Calculated properties

| compound | space group | case | theory | remark | result |
|---|---|---|---|---|---|
| YSc₄AlN₆ | Cm | - | PBE | doubtful: the gap is so narrow that the bands may be inverted | electron effective mass m* 0.26 m_0 |
| Ti₂GaAs₃ | P6̄m2 | V_Ga[0], supercell size: 24 atoms | PBEsol | - | DOS within ~0.4 eV of EF 0.473 states/eV per atom |
| ScTaGe₄ | F222 | (110) surface plane, d_slab = 4.5 Å | PBE | - | specific surface energy 1.01 J/m² |
| CdAs | Pbca | (001) surface, 12.3 Å film | PBE | - | theoretical direct gap Eg,dir 0.464 eV |
| CsCrS₂ | R3̄m | Sb_S, 1/14 substitution | r2SCAN | doubtful | c lattice constant 23.21 Å; average distance from the dopant site to its 3 nearest neighbors 2.655 Å |
| Ti₂CrN₃ | Immm | Bi_Ti, 10% Bi doping | PBE | - | DOS within ~0.4 eV of EF 0.379 states/eV per atom; DOS spin polarization near EF -11.21 %; total magnetization of the cell 9.22 Bohr magnetons; maximum local spin moment 2.242 Bohr magnetons |
| PbSnSeTe | R3m | (112̄0) surface plane, d_slab = 6.6 Å | PBEsol | - | EA 4.09 eV |
| ZrNF | F4̄3m | (110) surface plane, d_slab = 5.5 Å | PBEsol | - | ionization potential 4.94 eV |